Simulation summary

According to hybrid DFT (HSE06), HfCrN (hafnium chromium nitride) in P4/nmm, no. 129 has a DOS within ~0.4 eV of E_F of 0.335 states/eV per atom.

At the DFT-PBEsol level, a neutral In vacancy (V_{In}) in Y₆PdIn₂ intermetallic in P6̄2m, no. 189 (27-atom cell) shows a DOS within ~0.4 eV of E_F of 1.379 states/eV per atom.

According to vdW-DF3-opt2, TiPd14Sn in P4/mmm has a DOS within ~0.4 eV of E_F of 1.024 states/eV per atom.

According to BEEF-vdW, Ag₆InGa₈ intermetallic in R3̄, no. 148 (remark: doubtful) has a DOS within ~0.4 eV of E_F of 0.281 states/eV per atom.

At the hybrid DFT (HSE06) level, Sc substituting for Zr (site 4 of 6) in Zr10IrSb5 in C2 (1 in 20) shows a DOS within ~0.4 eV of E_F of 0.572 states/eV per atom.

According to r²SCAN+D3(BJ), neutral Li in an interstitial position (Liᵢ) in NbWV₂S₈ (niobium tungsten vanadium sulfide) in P3m1, no. 156 (36-atom cell) has a DOS within ~0.4 eV of E_F of 0.294 states/eV per atom, a spin polarisation of the electronic states near the Fermi level of -53.79 %, a net magnetic moment of the simulation cell (spin only) of 7.116 μ_B and a max. atomic spin moment m_s of 0.822 μ_B.

According to rVV10, V₃Au₂ intermetallic in I4/mmm, no. 139 has a DOS within ~0.4 eV of E_F of 0.838 states/eV per atom.

At the DFT-PBEsol level, CoPd₂Ge₇Sb in P1, no. 1 shows a DOS within ~0.4 eV of E_F of 0.364 states/eV per atom.

At the HISS level, a neutral Ga vacancy (V_{Ga}) in Ca₂Pd₃Ga intermetallic in R3̄m, no. 166 (24-atom cell) shows a DOS within ~0.4 eV of E_F of 0.288 states/eV per atom.

According to DFT (LDA), Ir₃InAl₂ intermetallic in P4/mmm, no. 123 has a DOS within ~0.4 eV of E_F of 0.252 states/eV per atom.

According to DFT (LDA), Ca₂Pd₅PtAl₄ intermetallic in Cmmm, no. 65 (remark: doubtful) has a DOS within ~0.4 eV of E_F of 0.266 states/eV per atom.

According to MGGAC, Ca2MgZnN in P4/mmm has a DOS within ~0.4 eV of E_F of 0.532 states/eV per atom.

According to DFT-PBEsol, a neutral V vacancy in Hf4VC5 in I4/mmm (50-atom cell) has a DOS within ~0.4 eV of E_F of 0.212 states/eV per atom.

At the hybrid DFT (HSE06) level, a neutral Ti vacancy (site 3 of 3) in Ti2S3 in P-31c (40-atom cell) shows a DOS within ~0.4 eV of E_F of 0.360 states/eV per atom.

According to PBEsol+SOC, MnAl5 in P6322 has a DOS within ~0.4 eV of E_F of 0.427 states/eV per atom.

At the SG4 level, Y₃SnGe₃ (yttrium tin germanide) in Cmcm, no. 63 shows a DOS within ~0.4 eV of E_F of 0.353 states/eV per atom and an E_mix (ref. Y₃Ge₄ and Y₃Sn₄, both Cmcm) of -29.23 meV atom⁻¹.